Compound & Symmetry & Case & Functional & Remark & Conduction band minimum below the vacuum level [eV] & expt. \\
\hline
GeBiSbTe4 & Cm & sheet, 1 layer & LDA & doubtful & 5.0 & - \\
AlB3N3P & Cm & (010) surface, 5.6 Å film & HSE06@PBE & - & 3.2 & - \\
Ga4AlAs5 & Imm2 & (100) surface, 8.1 Å film & GGA-PBEsol & doubtful: the k-points may have missed a band edge, or a crossing of bands & 4.1 & - \\
SnS & Pnma & (010)-oriented surface, film thickness 4.0 Å & LDA & - & 4.2 & SnS (Pnma): electron affinity = 3.65 eV (single crystal, 300 K, XPS and IPES) \\